Simulation summary

tetragonal YLuV<sub>2</sub>O<sub>8</sub> (100) surface (I-4m2), t<sub>film</sub> = 3.6 Å by DFT-PBE => ionization energy 7.02 eV
TiO2-II (Pbcn), (010) surface, 8.2 Å film by DFT-PBE => ionization energy 7.11 eV; vs experimental value: TiO2 (anatase, I41/amd): ionisation energy = 7.3 eV (valence band maximum relative to vacuum)
orthorhombic disodium selenate (010) surface (Fddd), t<sub>film</sub> = 5.2 Å by DFT (r2SCAN) => ionization energy 7.23 eV
tetragonal K<sub>2</sub>MgCl<sub>4</sub> (100) surface (I4/mmm), t<sub>film</sub> = 4.9 Å by HSE06@PBE => ionization energy 7.51 eV
tetragonal K<sub>2</sub>PtH<sub>4</sub> (100) surface (I4/mmm), t<sub>film</sub> = 8.5 Å by DFT (LDA) => ionization energy 4.98 eV
trigonal In<sub>2</sub>NAs (11-20) surface (P3m1), t<sub>film</sub> = 3.9 Å by DFT-PBE => ionization energy 5.03 eV
trigonal MoSSe (P-3m1), freestanding sheet, 4 monolayers by PBE+D3(BJ) => ionization energy 4.47 eV
periclase (magnesium monoxide), (110) face, t<sub>film</sub> = 10.5 Å by PBE+D3(BJ) => ionization energy 4.66 eV; vs experimental value: MgO (Fm-3m): ionisation energy = 6.7 eV (MIES)
rhombohedral diantimony tritelluride (R-3m), freestanding sheet, 3 monolayers by PBEsol+D3(BJ) => ionization energy 4.63 eV
anatase-type zirconium(IV) oxide (110) surface (I4<sub>1</sub>/amd), t<sub>film</sub> = 8.5 Å by DFT-PBE => ionization energy 6.31 eV
tetragonal SrCaTi<sub>2</sub>O<sub>6</sub> (100) surface (I-42m), t<sub>film</sub> = 10.8 Å by DFT-PBEsol => ionization energy 6.33 eV
beta-Si3N4 (P63/m), (0001) surface, 7.3 Å film by HSE06@PBE => ionization energy 6.68 eV
scheelite-type strontium molybdate(VI), (001) face, t<sub>film</sub> = 9.1 Å by HSE06@PBE => ionization energy 8.41 eV
monoclinic InSb<sub>3</sub>Se<sub>2</sub>Te<sub>4</sub> (010) surface (Cm), t<sub>film</sub> = 8.4 Å by DFT-PBE => ionization energy 5.19 eV
orthorhombic In<sub>2</sub>AlN<sub>3</sub> (100) surface (Cmc2<sub>1</sub>), t<sub>film</sub> = 15.3 Å by DFT-PBEsol => ionization energy 5.31 eV
alpha-cristobalite silicon(IV) oxide (001) surface, t<sub>film</sub> = 12.4 Å by DFT-PBE => ionization energy 8.09 eV; vs experimental value: SiO2 (amorphous): ionisation energy = 9.4 eV